{"formula": "Ge2SSe", "case": "Sb substituting for S (site 1 of 2) in a sheet, 25% Sb", "xc": "HSEsol", "calculated widest band gap in the vicinity of the Fermi level [eV]": 0.903, "calculated E_LUMO − E_HOMO [eV]": 0.000}
{"formula": "H₂FeSO₅", "sg": "C2/c, No. 15", "case": "neutral oxygen vacancy (3-fold site), 36-site supercell", "xc": "LAK", "remark": "doubtful", "calculated widest band gap in the vicinity of the Fermi level [eV]": 0.941}